An N atom (in C8H21HfN2O; bonded to 2 C and Hf; one of 2 alike) of the adsorbed product of the step O-Hf(NEt2)3* + H2O → O-Hf(NEt2)2(OH)* + HNEt2 (earlier: Hf(NEt2)4 binds at O-H and loses NEt2 as HNEt2) on α-cristobalite SiO2 (101) with silanol number αOH = 4.9 nm⁻² (single silanols) (adsorbate coverage of 0.61 per nm²) was studied in HSE06 ΔSCF on r2SCAN+rVV10 geometries (remark: not checked against measurements; the product may have lower forms), where its core-level N 1s binding-energy shift (relative to N bonded to 2 C and Hf in gaseous Hf(NEt2)4) equals 0.09 eV.